DFT results

zinc diffusion along the Σ5 (310)[001] symmetric tilt grain boundary in fcc rhodium by r²SCAN (remark: this method missed its lab check) => energy of substitutional Zn relative to the lowest-energy Zn configuration there 0.00 eV, energy of substitutional Zn paired with an Rh-site vacancy, relative to the lowest-energy Zn state there 1.27 eV, energy of the Zn interstitial/interstitialcy relative to the lowest-energy Zn configuration there 0.59 eV